First-principles data

Compound; Symmetry; Functional; Result
Ga₂Si₂O₇; C2/m; r2SCAN; "principal component of the electric field gradient at the gallium site 8.56 ×10²¹ V/m²; Ga-site field-gradient asymmetry parameter 0.13; Ga quadrupolar coupling constant C_Q (absolute value) 35.4 MHz; position of the highest-frequency peak in the gallium NQR spectrum 17.8 MHz; principal component of the electric field gradient at the silicon site 2.07 ×10²¹ V/m²; Si-site field-gradient asymmetry parameter 0.19"
SrBi2Cu2O4Se2; I4/mmm; r2SCAN+rVV10; "principal component of the electric field gradient at the oxygen site 8.42 ×10²¹ V/m²; O-site field-gradient asymmetry parameter 0.86; O quadrupolar coupling constant C_Q (absolute value) 5.21 MHz; position of the highest-frequency peak in the oxygen NQR spectrum 1.41 MHz; principal component of the electric field gradient at the selenium site -13.1 ×10²¹ V/m²; Se-site field-gradient asymmetry parameter 0.00"
olivine-type NiLiPO₄; -; r2SCAN+U; "principal component of the electric field gradient at the lithium site -0.073 ×10²¹ V/m²; Li-site field-gradient asymmetry parameter 0.59; Li quadrupolar coupling constant C_Q (absolute value) 0.071 MHz; position of the highest-frequency peak in the lithium NQR spectrum 0.037 MHz; principal component of the electric field gradient at the nickel site -1.06 ×10²¹ V/m²; Ni-site field-gradient asymmetry parameter 0.17"
V-Ga compound V₃Ga; Cmcm; r2SCAN; "principal component of the electric field gradient at the gallium site 1.19 ×10²¹ V/m²; Ga-site field-gradient asymmetry parameter 0.26; Ga quadrupolar coupling constant C_Q (absolute value) 4.93 MHz; position of the highest-frequency peak in the gallium NQR spectrum 2.49 MHz"
Rb2Tl2Br5; Ima2; r2SCAN+rVV10; "principal component of the electric field gradient at the rubidium site -1.05 ×10²¹ V/m²; Rb-site field-gradient asymmetry parameter 0.61; Rb quadrupolar coupling constant C_Q (absolute value) 3.39 MHz; position of the highest-frequency peak in the rubidium NQR spectrum 1.80 MHz"
niobium indium carbide (Nb₄InC₃); P6₃/mmc; r2SCAN; "principal component of the electric field gradient at the indium site -21.8 ×10²¹ V/m²; In-site field-gradient asymmetry parameter 0.00; In quadrupolar coupling constant C_Q (absolute value) 406 MHz; position of the highest-frequency peak in the indium NQR spectrum 67.7 MHz"
NaVO₅As; P2₁/c; r2SCAN+U; "principal component of the electric field gradient at the sodium site 1.34 ×10²¹ V/m²; Na-site field-gradient asymmetry parameter 0.23; Na quadrupolar coupling constant C_Q (absolute value) 3.37 MHz; position of the highest-frequency peak in the sodium NQR spectrum 1.70 MHz; principal component of the electric field gradient at the vanadium site 2.70 ×10²¹ V/m²; V-site field-gradient asymmetry parameter 0.12"
LiIO₄; P2₁/c; r2SCAN; "principal component of the electric field gradient at the lithium site 0.05 ×10²¹ V/m²; Li-site field-gradient asymmetry parameter 0.34; Li quadrupolar coupling constant C_Q (absolute value) 0.049 MHz; position of the highest-frequency peak in the lithium NQR spectrum 0.025 MHz; principal component of the electric field gradient at the iodine site -3.28 ×10²¹ V/m²; I-site field-gradient asymmetry parameter 0.68"
silver palladium selenide (AgPdSe₂); R3m; r2SCAN; "principal component of the electric field gradient at the silver site -8.02 ×10²¹ V/m²; Ag-site field-gradient asymmetry parameter 0.00"
MgIn2SnBr6; R3; r2SCAN+rVV10; "principal component of the electric field gradient at the magnesium site 0.125 ×10²¹ V/m²; Mg-site field-gradient asymmetry parameter 0.00; Mg quadrupolar coupling constant C_Q (absolute value) 0.602 MHz; position of the highest-frequency peak in the magnesium NQR spectrum 0.181 MHz; principal component of the electric field gradient at the tin site 1.73 ×10²¹ V/m²; Sn-site field-gradient asymmetry parameter 0.00"
gallium chromium fluoride (GaCrF₅); C2/c; r2SCAN+U; "principal component of the electric field gradient at the gallium site 2.46 ×10²¹ V/m²; Ga-site field-gradient asymmetry parameter 0.63; Ga quadrupolar coupling constant C_Q (absolute value) 10.2 MHz; position of the highest-frequency peak in the gallium NQR spectrum 5.42 MHz; principal component of the electric field gradient at the chromium site 6.67 ×10²¹ V/m²; Cr-site field-gradient asymmetry parameter 0.41"
Sr2FeCrAsO3; P4/nmm; r2SCAN; "principal component of the electric field gradient at the arsenic site -0.66 ×10²¹ V/m²; As-site field-gradient asymmetry parameter 0.30; As quadrupolar coupling constant C_Q (absolute value) 4.98 MHz; position of the highest-frequency peak in the arsenic NQR spectrum 2.53 MHz"
Ta-Ru-Rh compound Ta₅Ru₄Rh; P4/mmm; r2SCAN; "principal component of the electric field gradient at the rhodium site -1.72 ×10²¹ V/m²; Rh-site field-gradient asymmetry parameter 0.00"
VBrCl₃; P2₁/m; r2SCAN+U+rVV10; "principal component of the electric field gradient at the vanadium site 8.50 ×10²¹ V/m²; V-site field-gradient asymmetry parameter 0.07; V quadrupolar coupling constant C_Q (absolute value) 10.7 MHz; position of the highest-frequency peak in the vanadium NQR spectrum 2.29 MHz; principal component of the electric field gradient at the bromine site 21.9 ×10²¹ V/m²; Br-site field-gradient asymmetry parameter 0.72"
SrCa2Sn4; C2/c; r2SCAN; "principal component of the electric field gradient at the strontium site 4.45 ×10²¹ V/m²; Sr-site field-gradient asymmetry parameter 0.28; Sr quadrupolar coupling constant C_Q (absolute value) 32.8 MHz; position of the highest-frequency peak in the strontium NQR spectrum 5.43 MHz; principal component of the electric field gradient at the calcium site -0.56 ×10²¹ V/m²; Ca-site field-gradient asymmetry parameter 0.24"
C₁₉H₁₄FN₃O₃; P-1; r2SCAN+rVV10; "principal component of the electric field gradient at the fluorine site 27.2 ×10²¹ V/m²; F-site field-gradient asymmetry parameter 0.18"
cesium sodium cerium iodide (CsNa₂CeI₆); R3; r2SCAN+U; "principal component of the electric field gradient at the cesium site 3.56 ×10²¹ V/m²; Cs-site field-gradient asymmetry parameter 0.00; Cs quadrupolar coupling constant C_Q (absolute value) 0.295 MHz; position of the highest-frequency peak in the cesium NQR spectrum 0.063 MHz"
La-Rh-Ir-In compound La₂RhIrIn₄; Amm2; r2SCAN; "principal component of the electric field gradient at the rhodium site 15.3 ×10²¹ V/m²; Rh-site field-gradient asymmetry parameter 0.16"
BaGaAlSe4; P4/nbm; r2SCAN+rVV10; "principal component of the electric field gradient at the selenium site -17.4 ×10²¹ V/m²; Se-site field-gradient asymmetry parameter 0.76"
cesium ytterbium cobalt oxide (CsYbCoO₃); Cmcm; r2SCAN+U; "principal component of the electric field gradient at the cesium site 10.2 ×10²¹ V/m²; Cs-site field-gradient asymmetry parameter 0.07; Cs quadrupolar coupling constant C_Q (absolute value) 0.844 MHz; position of the highest-frequency peak in the cesium NQR spectrum 0.181 MHz; principal component of the electric field gradient at the cobalt site 9.54 ×10²¹ V/m²; Co-site field-gradient asymmetry parameter 0.34"
Mn-Fe-Ni compound MnFe₂Ni; I4/mmm; r2SCAN; "principal component of the electric field gradient at the manganese site -0.95 ×10²¹ V/m²; Mn-site field-gradient asymmetry parameter 0.00; Mn quadrupolar coupling constant C_Q (absolute value) 7.59 MHz; position of the highest-frequency peak in the manganese NQR spectrum 2.28 MHz; principal component of the electric field gradient at the iron site 4.37 ×10²¹ V/m²; Fe-site field-gradient asymmetry parameter 0.00"
NaGdTe4; P4/nbm; r2SCAN+rVV10; "principal component of the electric field gradient at the sodium site 0.076 ×10²¹ V/m²; Na-site field-gradient asymmetry parameter 0.02; Na quadrupolar coupling constant C_Q (absolute value) 0.190 MHz; position of the highest-frequency peak in the sodium NQR spectrum 0.095 MHz; principal component of the electric field gradient at the gadolinium site 2.98 ×10²¹ V/m²; Gd-site field-gradient asymmetry parameter 0.01"
Cu3HfSe4; P-43m; r2SCAN; "principal component of the electric field gradient at the copper site -0.17 ×10²¹ V/m²; Cu-site field-gradient asymmetry parameter 0.00; Cu quadrupolar coupling constant C_Q (absolute value) 0.923 MHz; position of the highest-frequency peak in the copper NQR spectrum 0.462 MHz; principal component of the electric field gradient at the hafnium site 0.00 ×10²¹ V/m²; principal component of the electric field gradient at the selenium site -15.4 ×10²¹ V/m²"
copper zinc tin arsenide (CuZnSn₂As₄); I-4; r2SCAN+rVV10; "principal component of the electric field gradient at the copper site 0.25 ×10²¹ V/m²; Cu-site field-gradient asymmetry parameter 0.00; Cu quadrupolar coupling constant C_Q (absolute value) 1.31 MHz; position of the highest-frequency peak in the copper NQR spectrum 0.655 MHz; principal component of the electric field gradient at the zinc site -0.37 ×10²¹ V/m²; Zn-site field-gradient asymmetry parameter 0.00"